Computed values

formula & symmetry & system & experiment & functional & remark & surface energy [J/m2] \\
\hline
trigonal BGaN2 & P3m1, No. 156 & (11-20) surface, slab thickness = 4.3 Å & - & vdW-DF-cx & doubtful: it includes the strain energy of another functional's geometry & 1.46 \\
orthorhombic tridymite (SiO2) & C2221 & (110) surface, 13.2 Å film & SiO2 (amorphous): mean surface energy 0.26 J/m² (siloxane (Si-O-Si) surface) & r²SCAN & doubtful: it includes the strain energy of another functional's geometry & 1.96 \\
monoclinic Cr3Se4 & C2/m, No. 12 & (001) surface, slab thickness = 11.2 Å & - & r²SCAN & doubtful: it includes the strain energy of another functional's geometry & 1.21 \\
alpha-AlLiO2 & - & (11-20) surface, slab thickness = 5.6 Å & - & PBE & doubtful: it includes the strain energy of another functional's geometry & 1.92 \\